Computed values

formula & space group & case & theory & remark & result \\
\hline
monoclinic HfO2 & P21/c & Mg on Hf's site next to a vacancy of O, on the O site with 3 Hf neighbours at a mean 2.08 Å, net spin 0 μB at charge +2 and 1 μB at charge +1 & HSE06 & one charge is never the lowest (negative U); such energies were too low in their lab check & E_em for electron capture at q = +2 (vertical, if radiative) 0.51 eV \\
baddeleyite (zirconium dioxide) & - & interstitial nitrogen atom, net spin 1 μB at charge 0 and 0 μB at charge -1, in a metastable form at charge 0 & HISS & one charge is never the lowest (negative U); such values missed their lab check & E_em for electron capture at q = 0 (vertical, if radiative) 1.40 eV; vertical photoionization energy for electron emission from charge state -1 4.71 eV \\